Simulation summary

GaP (100)/La2Si2O7 (011) stack, fit 2 | r²SCAN+rVV10 | work of separation per unit area 1.28 J m-2 | d_min (film–substrate) 1.93 Å | interface dipole Δ 3.47 eV
TbHg (110)/MoC (11-20) stack, fit 3 | r²SCAN+rVV10 | work of separation per unit area 3.57 J m-2 | d_min (film–substrate) 2.33 Å | work function difference (film minus the substrate) -0.633 eV
Ti2Se (100)/TiAl3 (101) stack | r²SCAN+rVV10 | work of separation per unit area 2.90 J m-2 | d_min (film–substrate) 2.39 Å | work function difference (film minus the substrate) -0.596 eV
CuTe (001)/hexagonal GaN (10-10) stack | r²SCAN+rVV10 (remark: this method failed a lab check: work of separation) | work of separation per unit area 0.428 J m-2
CoAl (110)/AlAs (110) stack | r²SCAN+rVV10 (remark: this method failed a lab check: work of separation) | work of separation per unit area 2.00 J m-2
Cu3Sn (100)/Cu2CdGeTe4 (110) stack | r²SCAN+rVV10 (remark: this method failed a lab check: work of separation) | work of separation per unit area 1.02 J m-2
Fm-3m PtIn2(111) on Fd-3m Si(111) | r²SCAN+rVV10 (remark: this method failed a lab check: work of separation) | work of separation per unit area 2.17 J m-2
Fm-3m Rh(100) on P63/mmc InGaO3(11-20) | r²SCAN+rVV10 (remark: this method failed a lab check: work of separation) | work of separation per unit area 2.09 J m-2
Pt (111)/TmMg (100) stack, fit 2 | r²SCAN+rVV10 | work of separation per unit area 5.03 J m-2 | d_min (film–substrate) 2.57 Å | work function difference (film minus the substrate) 2.74 eV
Pm-3m FeCo(110) on P63mc BeO(10-10) | r²SCAN+rVV10 (remark: this method failed a lab check: work of separation) | work of separation per unit area 1.35 J m-2
cubic CdS (110)/rhombohedral BaTiO3 (11-20) stack | r²SCAN+rVV10 | work of separation per unit area 1.15 J m-2 | d_min (film–substrate) 2.54 Å | interface dipole Δ 1.00 eV
TiRe (100)/AlInP2 (100) [zincblende (110)] stack | r²SCAN+rVV10 (remark: this method failed a lab check: work of separation) | work of separation per unit area 3.94 J m-2